Computed values

When ScZn2SbO6 (R3) (+1.2% uniaxial strain along [0001]) is calculated with DFT (PBEsol), the static dielectric constant ε$_{0}$ is 20. We ran DFT (PBEsol) on tetragonal AuGaSe$_{2}$ (P4$_{2}$/m, #84) and found that its static dielectric constant ε$_{0}$ is 7. When BaO2 (I4/mmm) is measured, the static permittivity is 10.7 (298 K, at 2 MHz). When orthorhombic BaO$_{2}$ (Immm, #71) is calculated with r2SCAN+D3(BJ)-ATM, the static dielectric constant ε$_{0}$ is 11. We ran DFT (PBEsol) on monoclinic BaS$_{2}$Sn (Pm, #6) (remark: doubtful) and found that its static dielectric constant ε$_{0}$ is 22.